Relaxed structures from a DFT study of the reaction Ga(CH3)3(g) → Ga(CH3)2* + CH3* (dissociative adsorption; Ga(CH3)2 goes to the N atom and CH3 to the Ga atom) at two bonded surface atoms (bare Ga and bare N) on clean GaN(10-10), strained by +1.5% in its plane

They can include metastable forms and reference structures, such as a clean host or a free molecule. Learned potentials proposed many of the starting structures, and made any amorphous part.

A slab (Ga48H16N48), relaxed in r2SCAN+rVV10 with the first 48 atoms held:
112
Lattice="12.8982 0 0 0 10.5034 0 0 0 25" pbc="T T F"
H 0 4.724 6
H 3.225 4.724 6
H 6.449 4.724 6
H 9.674 4.724 6
H 0 9.976 6
H 3.225 9.976 6
H 6.449 9.976 6
H 9.674 9.976 6
H 0 2.318 6.527
H 3.225 2.318 6.527
H 6.449 2.318 6.527
H 9.674 2.318 6.527
H 0 7.569 6.527
H 3.225 7.569 6.527
H 6.449 7.569 6.527
H 9.674 7.569 6.527
Ga 0 0 7.479
Ga 3.225 0 7.479
Ga 6.449 0 7.479
Ga 9.674 0 7.479
N 0 1.978 7.479
N 3.225 1.978 7.479
N 6.449 1.978 7.479
N 9.674 1.978 7.479
Ga 0 5.252 7.479
Ga 3.225 5.252 7.479
Ga 6.449 5.252 7.479
Ga 9.674 5.252 7.479
N 0 7.23 7.479
N 3.225 7.23 7.479
N 6.449 7.23 7.479
N 9.674 7.23 7.479
Ga 1.612 2.626 8.386
Ga 4.837 2.626 8.386
Ga 8.061 2.626 8.386
Ga 11.286 2.626 8.386
N 1.612 4.604 8.386
N 4.837 4.604 8.386
N 8.061 4.604 8.386
N 11.286 4.604 8.386
Ga 1.612 7.878 8.386
Ga 4.837 7.878 8.386
Ga 8.061 7.878 8.386
Ga 11.286 7.878 8.386
N 1.612 9.856 8.386
N 4.837 9.856 8.386
N 8.061 9.856 8.386
N 11.286 9.856 8.386
N 1.612 1.95 10.209
N 4.837 1.95 10.209
N 8.061 1.95 10.209
N 11.286 1.95 10.209
Ga 1.612 5.214 10.228
Ga 4.837 5.214 10.228
Ga 8.061 5.214 10.228
Ga 11.286 5.214 10.228
N 1.612 7.201 10.209
N 4.837 7.201 10.209
N 8.061 7.201 10.209
N 11.286 7.201 10.209
Ga 1.612 10.465 10.228
Ga 4.837 10.465 10.228
Ga 8.061 10.465 10.228
Ga 11.286 10.465 10.228
Ga 0 2.633 11.07
Ga 3.225 2.633 11.071
Ga 6.449 2.633 11.071
Ga 9.674 2.633 11.071
N 0 4.586 11.116
N 3.225 4.586 11.116
N 6.449 4.586 11.116
N 9.674 4.586 11.116
Ga 0 7.885 11.071
Ga 3.225 7.885 11.071
Ga 6.449 7.885 11.071
Ga 9.674 7.884 11.071
N 0 9.837 11.116
N 3.224 9.837 11.116
N 6.449 9.837 11.116
N 9.674 9.837 11.116
N 0 1.928 12.968
N 3.225 1.928 12.967
N 6.449 1.928 12.967
N 9.674 1.928 12.967
Ga 0 5.21 13.042
Ga 3.225 5.21 13.041
Ga 6.449 5.21 13.041
Ga 9.674 5.21 13.041
N 0 7.179 12.967
N 3.224 7.179 12.968
N 6.449 7.179 12.967
N 9.674 7.179 12.967
Ga 0 10.461 13.041
Ga 3.225 10.461 13.041
Ga 6.449 10.461 13.041
Ga 9.674 10.461 13.041
Ga 1.612 2.766 13.565
Ga 4.837 2.767 13.565
Ga 8.061 2.767 13.565
Ga 11.286 2.767 13.565
Ga 1.612 8.019 13.565
Ga 4.837 8.018 13.565
Ga 8.061 8.018 13.565
Ga 11.286 8.018 13.565
N 1.612 4.566 13.797
N 4.837 4.566 13.797
N 8.061 4.566 13.796
N 11.286 4.566 13.796
N 1.612 9.818 13.797
N 4.837 9.818 13.797
N 8.061 9.818 13.796
N 11.286 9.817 13.796

A slab (C3Ga49H25N48), relaxed in r2SCAN+rVV10 with the first 48 atoms held:
125
Lattice="12.8982 0 0 0 10.5034 0 0 0 25" pbc="T T F"
H 0 4.724 6
H 3.225 4.724 6
H 6.449 4.724 6
H 9.674 4.724 6
H 0 9.976 6
H 3.225 9.976 6
H 6.449 9.976 6
H 9.674 9.976 6
H 0 2.318 6.527
H 3.225 2.318 6.527
H 6.449 2.318 6.527
H 9.674 2.318 6.527
H 0 7.569 6.527
H 3.225 7.569 6.527
H 6.449 7.569 6.527
H 9.674 7.569 6.527
Ga 0 0 7.479
Ga 3.225 0 7.479
Ga 6.449 0 7.479
Ga 9.674 0 7.479
N 0 1.978 7.479
N 3.225 1.978 7.479
N 6.449 1.978 7.479
N 9.674 1.978 7.479
Ga 0 5.252 7.479
Ga 3.225 5.252 7.479
Ga 6.449 5.252 7.479
Ga 9.674 5.252 7.479
N 0 7.23 7.479
N 3.225 7.23 7.479
N 6.449 7.23 7.479
N 9.674 7.23 7.479
Ga 1.612 2.626 8.386
Ga 4.837 2.626 8.386
Ga 8.061 2.626 8.386
Ga 11.286 2.626 8.386
N 1.612 4.604 8.386
N 4.837 4.604 8.386
N 8.061 4.604 8.386
N 11.286 4.604 8.386
Ga 1.612 7.878 8.386
Ga 4.837 7.878 8.386
Ga 8.061 7.878 8.386
Ga 11.286 7.878 8.386
N 1.612 9.856 8.386
N 4.837 9.856 8.386
N 8.061 9.856 8.386
N 11.286 9.856 8.386
N 4.837 1.949 10.208
N 11.286 1.947 10.208
N 1.616 1.951 10.213
N 8.058 1.951 10.213
Ga 1.611 5.214 10.225
Ga 4.837 5.224 10.217
Ga 8.063 5.214 10.225
Ga 11.286 5.216 10.225
N 1.613 7.2 10.208
N 4.837 7.206 10.206
N 8.06 7.2 10.209
N 11.286 7.203 10.214
Ga 1.612 10.465 10.229
Ga 4.837 10.465 10.227
Ga 8.062 10.465 10.229
Ga 11.286 10.461 10.23
Ga -0.001 2.631 11.07
Ga 3.232 2.625 11.077
Ga 6.442 2.625 11.077
Ga 9.675 2.631 11.07
N -0.001 4.585 11.112
N 3.234 4.581 11.109
N 6.44 4.581 11.11
N 9.675 4.585 11.111
Ga 0.004 7.882 11.08
Ga 3.224 7.893 11.071
Ga 6.449 7.893 11.072
Ga 9.67 7.882 11.08
N 0.001 9.834 11.116
N 3.225 9.846 11.118
N 6.448 9.845 11.118
N 9.673 9.834 11.116
N 3.224 7.185 12.944
N 6.449 7.185 12.947
N 3.244 1.935 12.983
N 6.43 1.935 12.983
N 9.676 1.916 12.964
N 12.896 1.916 12.964
Ga 3.201 5.229 12.992
Ga 6.473 5.229 12.993
Ga 9.678 5.206 13.036
Ga 12.894 5.206 13.037
N 0.007 7.176 12.98
N 9.667 7.176 12.979
Ga 0.002 10.448 13.043
Ga 9.672 10.449 13.043
Ga 3.231 10.455 13.05
Ga 6.443 10.454 13.05
Ga 1.61 2.749 13.556
Ga 8.064 2.749 13.556
Ga 4.836 2.76 13.646
Ga 11.286 2.756 13.565
Ga 1.623 8.008 13.606
Ga 4.836 8 13.593
Ga 8.051 8.008 13.605
Ga 11.286 8.008 13.576
N 1.615 4.547 13.76
N 8.059 4.547 13.759
N 4.837 4.622 13.81
N 11.286 4.556 13.793
N 1.615 9.816 13.799
N 4.837 9.804 13.803
N 8.058 9.816 13.799
N 11.286 9.808 13.795
H 7.363 5.906 15.695
H 2.316 5.951 15.666
Ga 4.832 5.182 15.825
H 6.313 7.345 15.907
H 3.387 7.374 15.896
H 5.687 2.744 16.002
H 3.892 2.78 16.026
C 3.215 6.323 16.165
C 6.465 6.292 16.183
C 4.804 3.264 16.414
H 3.018 6.328 17.242
H 6.648 6.299 17.262
H 4.817 3.032 17.483

A slab (C3Ga49H25N48), relaxed in r2SCAN+rVV10 with the first 48 atoms held:
125
Lattice="12.8982 0 0 0 10.5034 0 0 0 25" pbc="T T F"
H 0 4.724 6
H 3.225 4.724 6
H 6.449 4.724 6
H 9.674 4.724 6
H 0 9.976 6
H 3.225 9.976 6
H 6.449 9.976 6
H 9.674 9.976 6
H 0 2.318 6.527
H 3.225 2.318 6.527
H 6.449 2.318 6.527
H 9.674 2.318 6.527
H 0 7.569 6.527
H 3.225 7.569 6.527
H 6.449 7.569 6.527
H 9.674 7.569 6.527
Ga 0 0 7.479
Ga 3.225 0 7.479
Ga 6.449 0 7.479
Ga 9.674 0 7.479
N 0 1.978 7.479
N 3.225 1.978 7.479
N 6.449 1.978 7.479
N 9.674 1.978 7.479
Ga 0 5.252 7.479
Ga 3.225 5.252 7.479
Ga 6.449 5.252 7.479
Ga 9.674 5.252 7.479
N 0 7.23 7.479
N 3.225 7.23 7.479
N 6.449 7.23 7.479
N 9.674 7.23 7.479
Ga 1.612 2.626 8.386
Ga 4.837 2.626 8.386
Ga 8.061 2.626 8.386
Ga 11.286 2.626 8.386
N 1.612 4.604 8.386
N 4.837 4.604 8.386
N 8.061 4.604 8.386
N 11.286 4.604 8.386
Ga 1.612 7.878 8.386
Ga 4.837 7.878 8.386
Ga 8.061 7.878 8.386
Ga 11.286 7.878 8.386
N 1.612 9.856 8.386
N 4.837 9.856 8.386
N 8.061 9.856 8.386
N 11.286 9.856 8.386
N 4.837 1.947 10.201
N 1.621 1.957 10.21
N 8.051 1.957 10.213
N 11.286 1.95 10.209
Ga 1.614 5.209 10.227
Ga 4.836 5.22 10.215
Ga 8.06 5.208 10.227
Ga 11.287 5.212 10.229
N 1.612 7.197 10.206
N 4.838 7.204 10.208
N 8.06 7.197 10.211
N 11.287 7.2 10.21
Ga 1.612 10.475 10.225
Ga 4.836 10.469 10.225
Ga 8.061 10.474 10.226
Ga 11.287 10.466 10.228
Ga 0.005 2.629 11.068
Ga 3.251 2.617 11.104
Ga 6.421 2.615 11.11
Ga 9.669 2.629 11.067
N 0.003 4.585 11.119
N 3.241 4.581 11.117
N 6.433 4.58 11.118
N 9.672 4.585 11.117
Ga 0.002 7.884 11.071
Ga 3.22 7.893 11.06
Ga 6.45 7.894 11.064
Ga 9.674 7.885 11.069
N 0.001 9.837 11.116
N 3.222 9.842 11.111
N 6.451 9.842 11.115
N 9.673 9.837 11.115
N 3.221 7.172 12.945
N 9.677 1.927 12.966
N 12.896 1.926 12.966
N 3.245 1.955 12.958
N 6.426 1.952 12.973
Ga 0.004 5.206 13.044
Ga 3.212 5.2 12.988
Ga 6.469 5.193 12.987
Ga 9.675 5.207 13.041
N 0.005 7.178 12.971
N 6.447 7.168 12.969
N 9.672 7.178 12.967
Ga 0.002 10.46 13.041
Ga 3.222 10.491 13.03
Ga 6.45 10.488 13.038
Ga 9.675 10.461 13.04
Ga 1.626 2.749 13.548
Ga 8.05 2.75 13.55
Ga 4.828 8.029 13.526
Ga 11.287 2.766 13.561
Ga 1.62 8.022 13.564
Ga 8.06 8.024 13.556
Ga 11.288 8.015 13.563
N 1.623 4.555 13.793
N 8.058 4.557 13.79
N 11.288 4.566 13.802
N 1.618 9.822 13.796
N 4.834 9.817 13.771
N 8.058 9.821 13.794
N 11.287 9.815 13.797
N 4.838 4.597 13.869
Ga 4.833 2.596 13.975
Ga 4.868 5.19 15.688
H 2.439 6.018 15.751
H 4.421 0.98 15.887
C 4.721 2.03 15.86
H 3.559 7.366 16.105
C 3.355 6.302 16.274
H 5.674 2.123 16.383
H 3.972 2.604 16.421
H 7.182 4.291 16.351
C 6.413 4.889 16.833
H 6.849 5.857 17.096
H 3.208 6.183 17.349
H 6.09 4.415 17.762
